{"compound": "reaction Hf(N(CH3)2)2Cp(NH)* → Hf(N(CH3)2)Cp(NH)* + N(CH3)2* on Hf/N-terminated HfN(100)", "method": "harmonic transition-state theory on RPBE//rev-vdW-DF2", "log10(kf/s⁻¹) at 200 °C": 9.1, "log10(kf/s⁻¹) at 300 °C": 9.8, "log10(kf/s⁻¹) at 400 °C": 10.4, "log10 of the reverse rate constant in s⁻¹ at 300 °C, per site at unit coverages": 0.3}
{"compound": "the reaction HCOOH* → HCOO* + H* on Rh(111) precovered with 3.0 CH2CHCH2 per nm²", "system": "1.01 nm² cell", "method": "harmonic transition-state theory on RPBE//rev-vdW-DF2", "remark": "the reactant is unbound in this method, so this means little", "log10(kf/s⁻¹) at 200 °C": 11.7, "log10(kf/s⁻¹) at 300 °C": 12.0, "log10(kf/s⁻¹) at 400 °C": 12.1}
{"compound": "AlCl3* → AlCl2* + Cl* on Ti-precovered, Al-terminated Al3Ti(110) (17.9 Ti/nm²)", "system": "cell cross-section 1.4 nm^2", "method": "harmonic transition-state theory on rev-vdW-DF2", "remark": "this method missed its lab check on clean surfaces' barriers; the surface itself rearranges; the program warned about an electronic state; an adsorbed state may be short-lived; it may split as it lands; may be too fast, as any rise to the separated fragments isn't counted", "log10(kf/s⁻¹) at 200 °C": 11.9, "log10(kf/s⁻¹) at 300 °C": 12.1, "log10(kf/s⁻¹) at 400 °C": 12.2}
{"compound": "the reaction MoBr* → Mo* + Br* on Si-terminated hexagonal MoSi2(10-11)", "method": "harmonic transition-state theory on optB88-vdW//rev-vdW-DF2", "remark": "the same calculation in rev-vdW-DF2 missed its lab check on barriers; no saddle, and the path may rise further", "log10(kf/s⁻¹) at 200 °C": 5.1, "log10(kf/s⁻¹) at 300 °C": 6.4, "log10(kf/s⁻¹) at 400 °C": 7.3}
{"compound": "the reaction Al(acac)Cl2* → Al(acac)Cl* + Cl* on Al-terminated Ni2Al3(10-11)", "system": "acac: acetylacetonate", "method": "harmonic transition-state theory on optB88-vdW//rev-vdW-DF2", "remark": "the same calculation in rev-vdW-DF2 missed its lab check on barriers", "log10(kf/s⁻¹) at 200 °C": 11.6, "log10(kf/s⁻¹) at 300 °C": 11.8, "log10(kf/s⁻¹) at 400 °C": 11.9, "log10 of the reverse rate constant in s⁻¹ at 300 °C, per site at unit coverages": 8.9, "log10 of the reaction probability per incident gas molecule at 300 °C": 0.0}
{"compound": "the reaction CH3CNCH3* → CH3CNCH2* + H* on Co/Si-terminated CoSi2(110)", "method": "harmonic transition-state theory on RPBE//rev-vdW-DF2", "log10(kf/s⁻¹) at 200 °C": -0.2, "log10(kf/s⁻¹) at 300 °C": 2.0, "log10(kf/s⁻¹) at 400 °C": 3.6, "log10 of the reverse rate constant in s⁻¹ at 300 °C, per site at unit coverages": 6.7}
{"compound": "surface reaction TaNI3(ads) → TaI3(ads) + N(ads) on ε-TaN(10-11) with N termination", "method": "harmonic transition-state theory on optB88-vdW//rev-vdW-DF2", "remark": "the same calculation in rev-vdW-DF2 missed its lab check on barriers", "log10(kf/s⁻¹) at 200 °C": -15.4, "log10(kf/s⁻¹) at 300 °C": -10.5, "log10(kf/s⁻¹) at 400 °C": -7.0, "log10 of the reverse rate constant in s⁻¹ at 300 °C, per site at unit coverages": -5.3}
{"compound": "elementary step (CH3)3CNH2* → CH3C(CH2)(CH3)NH2* + H* on Mo(110) precovered with 2.3 cyclopentadienyl groups per nm²", "system": "cell cross-section 1.75 nm^2", "method": "harmonic transition-state theory on rev-vdW-DF2", "remark": "this method missed its lab check on clean surfaces' barriers; may be too fast, as any rise to the separated fragments isn't counted", "log10(kf/s⁻¹) at 200 °C": 6.2, "log10(kf/s⁻¹) at 300 °C": 7.3, "log10(kf/s⁻¹) at 400 °C": 8.1}
{"compound": "reaction Ru(acac)2(CO)2* + H* → Ru(acac)(CO)2* + Hacac* on Ru(0001) precovered with 7.5 H per nm²", "system": "1.59 nm² cell, Hacac: acetylacetone (enol), acac: acetylacetonate", "method": "harmonic transition-state theory on r2SCAN+rVV10//rev-vdW-DF2", "remark": "the same calculation in rev-vdW-DF2 missed its lab check on clean surfaces' barriers; only an estimate, as no saddle converged; may be too fast, as any rise to the separated fragments isn't counted", "log₁₀(k1/s⁻¹), forward step, per site with θ = 1 for each adsorbed reactant, T = 200 °C": -0.8, "log₁₀(k1/s⁻¹), forward step, per site with θ = 1 for each adsorbed reactant, T = 300 °C": 2.1, "log₁₀(k1/s⁻¹), forward step, per site with θ = 1 for each adsorbed reactant, T = 400 °C": 4.2}
{"compound": "CH3CHOH(ads) → CH3CHO(ads) + H(ads) on the Pt(111) surface", "method": "harmonic transition-state theory on rev-vdW-DF2", "remark": "this method missed its lab check on barriers", "log10(kf/s⁻¹) at 200 °C": 8.6, "log10(kf/s⁻¹) at 300 °C": 9.6, "log10(kf/s⁻¹) at 400 °C": 10.3, "log10 of the reverse rate constant in s⁻¹ at 300 °C, per site at unit coverages": 12.1}
{"compound": "reaction Ru(acac)(CO)2* → Ru(CO)2* + acac* on Al/Ru-terminated RuAl(110)", "system": "acac: acetylacetonate", "method": "harmonic transition-state theory on rev-vdW-DF2", "remark": "this method missed its lab check on barriers; DFT didn't follow the whole path", "log10(kf/s⁻¹) at 200 °C": 2.9, "log10(kf/s⁻¹) at 300 °C": 4.5, "log10(kf/s⁻¹) at 400 °C": 5.7, "log10 of the reverse rate constant in s⁻¹ at 300 °C, per site at unit coverages": 3.2}
{"compound": "surface reaction SiH3Cl* → SiH2Cl* + H* over NiSi(111) (Ni/Si termination) at a Me-amd coverage of 1.9 per nm²", "system": "1.54 nm² cell, Me-amd: N,N'-dimethylacetamidinate", "method": "harmonic transition-state theory on rev-vdW-DF2", "remark": "this method missed its lab check on clean surfaces' barriers; an adsorbed state may be short-lived; the layer rearranges into a higher form than its reference, and a lower one may exist; the search may have missed a lower arrangement of the layer; the barrier may be too low, as DFT didn't follow the whole path; getting through the layer probably has a higher barrier", "log10(kf/s⁻¹) at 200 °C": 10.8, "log10(kf/s⁻¹) at 300 °C": 10.9, "log10(kf/s⁻¹) at 400 °C": 11.0}